Simulation summary

We ran PBEsol on neutral antisite titanium on the copper sublattice (Ti_Cu) in Ti₄MnCu (space group No. 123) (24-atom cell) and found that its average DOS within approximately ±0.4 eV of the Fermi level is 1.417 states/eV per atom, its spin polarization ratio near the Fermi energy is -1.93 %, its net μ_spin per cell is 2.249 μB and its maximum local spin moment is 0.950 μB.
When the neutral lanthanum vacancy (V_La) (site 1 of 3) in La₅Si₂Sb (space group No. 69) (32-atom cell) is calculated with HSE06 (remark: doubtful: the cells may differ in a second way, such as a distortion that only some of them made, so their differences needn't come from the stated change), the average DOS within approximately ±0.4 eV of the Fermi level is 0.927 states/eV per atom.
We ran r2SCAN+D3(BJ) on substitutional silicon on the carbon site (Si_C) (next to 5 Nb and 1 Ti) in TiNb₂WC₂ (space group No. 6) (1 in 8) and found that its average DOS within approximately ±0.4 eV of the Fermi level is 0.490 states/eV per atom.
When Ba₃RuN₃ (space group No. 176) is calculated with LDA, the average DOS within approximately ±0.4 eV of the Fermi level is 0.726 states/eV per atom.
When a neutral Ni-on-Pt antisite in PtNi3Al4 (space group I4/mmm) (32-atom cell) is calculated with PBEsol, the average DOS within approximately ±0.4 eV of the Fermi level is 0.430 states/eV per atom.
We ran vdW-DF3-opt1 on Ca₃Hg₂As₂P₂ (space group No. 8) and found that its average DOS within approximately ±0.4 eV of the Fermi level is 0.117 states/eV per atom.
We ran LDA on Cu substituting for Mn in MoMnFeAl (space group P4mm) (1 in 8) and found that its average DOS within approximately ±0.4 eV of the Fermi level is 0.705 states/eV per atom.
When Ba₈Au₂AgP (space group No. 10) is calculated with HSE06, the average DOS within approximately ±0.4 eV of the Fermi level is 0.671 states/eV per atom.
When Ti4RhBi2 (space group C2/c) is calculated with HSE06 (remark: doubtful: the average over energy may be far from the value at the Fermi level itself, and can even change the other way), the average DOS within approximately ±0.4 eV of the Fermi level is 0.569 states/eV per atom.
We ran PBEsol on ErRu₂Sn (space group No. 139) and found that its average DOS within approximately ±0.4 eV of the Fermi level is 1.876 states/eV per atom, its spin polarization ratio near the Fermi energy is -67.16 % and its maximum local spin moment is 2.783 μB.
When Ta₄FeCo (space group No. 97) is calculated with PBEsol, the average DOS within approximately ±0.4 eV of the Fermi level is 1.046 states/eV per atom.
We ran r2SCAN+rVV10 on substitutional manganese on the molybdenum site (Mn_Mo) (12-fold site) in Mo₃Al₈ (space group No. 12) (1 in 9) and found that its average DOS within approximately ±0.4 eV of the Fermi level is 0.250 states/eV per atom, its spin polarization ratio near the Fermi energy is -6.68 %, its net μ_spin per cell is 2.342 μB and its maximum local spin moment is 2.667 μB.
We ran r2SCAN on substitutional silver on the palladium site (Ag_Pd) (4-fold site) in CePd₂Al₂ (space group No. 67) (1 in 12) and found that its average DOS within approximately ±0.4 eV of the Fermi level is 0.900 states/eV per atom, its spin polarization ratio near the Fermi energy is 22.28 %, its net μ_spin per cell is 6.483 μB and its maximum local spin moment is 0.903 μB.
We ran PBEsol on substitutional antimony on the zirconium site (Sb_Zr) in rock-salt ZrC (space group No. 225) (1 in 16) and found that its average DOS within approximately ±0.4 eV of the Fermi level is 0.201 states/eV per atom.
When ordered Ta₀.₅Nb₀.₅O₂ (space group No. 80) is calculated with PBEsol (remark: doubtful: the average over energy may be far from the value at the Fermi level itself, and can even change the other way), the average DOS within approximately ±0.4 eV of the Fermi level is 0.178 states/eV per atom.
When BaSn2Ge (space group I-42m) is calculated with HSE06, the average DOS within approximately ±0.4 eV of the Fermi level is 0.403 states/eV per atom, the shear modulus (VRH average) is 21.70 GPa, the polycrystalline Young's modulus (Hill) is 54.81 GPa, the maximum zone-centre vibrational frequency of the computational cell is 173.8 1/cm, the Poisson's ratio (Hill) is 0.263 and the longitudinal sound velocity vl (polycrystalline) is 3.264 km/s.
We ran r2SCAN on substitutional zinc on the gallium site (Zn_Ga) (site 2 of 3) in Mg₂CuGa₈ (space group No. 65) (1 in 24) and found that its average DOS within approximately ±0.4 eV of the Fermi level is 0.326 states/eV per atom.
When substitutional fluorine on the nitrogen site (F_N) (site 4 of 4) in Mo₇RuN₈ (space group No. 156) (1 in 16) is calculated with HISS, the average DOS within approximately ±0.4 eV of the Fermi level is 0.260 states/eV per atom.
We ran HSE06 on a neutral Au vacancy (next to 3 Ba and 6 Mg) in Ba3Mg4Au4 (space group Immm) (33-atom cell) and found that its average DOS within approximately ±0.4 eV of the Fermi level is 0.501 states/eV per atom.
When substitutional cadmium on the aluminum site (Cd_Al) (7-fold site) in SrZn₂Al₅ (space group No. 71) (1 in 20) is calculated with r2SCAN+D4+SOC, the average DOS within approximately ±0.4 eV of the Fermi level is 0.250 states/eV per atom.
We ran PBEsol on AuAg₂Sn₂ (space group No. 107) and found that its average DOS within approximately ±0.4 eV of the Fermi level is 0.364 states/eV per atom.
When Ga substituting for S (site 2 of 3) in V5S8 (space group C2/m) (1 in 16) is calculated with r2SCAN, the average DOS within approximately ±0.4 eV of the Fermi level is 0.306 states/eV per atom, the spin polarization ratio near the Fermi energy is 84.92 %, the net μ_spin per cell is 21 μB and the maximum local spin moment is 2.219 μB.
We ran PBEsol on Hf₂Ni (space group No. 140) and found that its average DOS within approximately ±0.4 eV of the Fermi level is 1.115 states/eV per atom.
We ran HSE03 on NiZnAs (space group F-43m) and found that its average DOS within approximately ±0.4 eV of the Fermi level is 0.353 states/eV per atom.